formula, space group, case, functional, remark, result
AgNaS, "Pnma, #62", at 8 GPa, DFT (PBE), doubtful: the gap is so narrow that the bands may be inverted, orientationally averaged effective hole mass (harmonic average) 0.190 m_e
Ta₂SnBa₃O₉, "P6₃/mmc, #194", -, DFT (PBEsol), -, orientationally averaged effective hole mass (harmonic average) 0.845 m_e
NaSb, P21/c, "-2.4% biaxial strain in the (100) plane, other dimensions held", DFT (r2SCAN), -, orientationally averaged effective hole mass (harmonic average) 0.739 m_e; strain energy 6.430 meV atom⁻¹; mean in-plane stress σ_∥ (positive = tensile) -1.545 GPa
TiSiO₄, "P2₁/c, #14", on the lattice of SnSiO4, TASK, -, orientationally averaged effective hole mass (harmonic average) 1.596 m_e
Sr₂OBr₂, "Cmmm, #65", on the lattice of Sr2OCl2, DFT (PBEsol), -, orientationally averaged effective hole mass (harmonic average) 1.211 m_e
Ag₄NaBr₅, "C2/m, #12", -, GFN1-xTB (tight binding), doubtful, orientationally averaged effective hole mass (harmonic average) 1.065 m_e
LuScO₃, "C2/m, #12", -, DFT (PBE), -, orientationally averaged effective hole mass (harmonic average) 1.681 m_e
Al₆Se₅S, -, freestanding sheet, DFT (PBE), doubtful, orientationally averaged effective hole mass (harmonic average) 2.890 m_e
HfSiO₄, "P6̄m2, #187", -4.5% biaxial strain in the (0001) plane, DFT (PBEsol), -, orientationally averaged effective hole mass (harmonic average) 1.728 m_e; strain energy 39.06 meV atom⁻¹; mean in-plane stress σ_∥ (positive = tensile) -5.770 GPa
ZrHf₃O₈, "P2/m, #10", -, LAK, -, orientationally averaged effective hole mass (harmonic average) 1.954 m_e
Hf₂Sr₃O₇, "I4/mmm, #139", on the lattice of Sr3Ti2O7, DFT (PBE), doubtful, orientationally averaged effective hole mass (harmonic average) 0.750 m_e
GeBi₂Te₄, -, "freestanding sheet, +2% uniaxial strain along a shortest lattice vector", SCAN, -, orientationally averaged effective hole mass (harmonic average) 0.528 m_e
MoWSeTe₃, "P3m1, #156", -, DFT (LDA), -, orientationally averaged effective hole mass (harmonic average) 1.375 m_e
GeSi₇C₈, "Cm, #8", on the lattice of SnSi7C8, DFT (PBEsol), -, orientationally averaged effective hole mass (harmonic average) 0.674 m_e
Si₂As₂O, "Cmc2₁, #36", -, DFT (PBEsol), -, orientationally averaged effective hole mass (harmonic average) 0.618 m_e
WSeTe, -, "freestanding sheet, +2% biaxial strain in its plane", WC, -, orientationally averaged effective hole mass (harmonic average) 0.495 m_e